First-principles data

At the PBEsol on r2SCAN+rVV10 geometries level, a free-standing (001) slab of polar orthorhombic (Pca21) Hf0.5Zr0.5O2 with 6 cation layers (polar axis c, Hf and Zr in alternate planes, with 1 × (3 O replaced by 2 N) on each face per 26 Å² cell, faces named by its polarization as cut) (remark: not checked against measurements; the film left that phase as it relaxed, and what it became depends on the search) shows a slab excess energy over the bulk crystal and isolated NH3 and H2O at 0 K, divided by the combined area of both faces of 4.579 J/m^2, an energy with respect to the bulk monoclinic (P21/c) phase and isolated NH3 and H2O molecules at 0 K of 1315.5 meV per cation and a difference in vacuum energy level, positively poled face minus negatively poled face of 0.21 eV.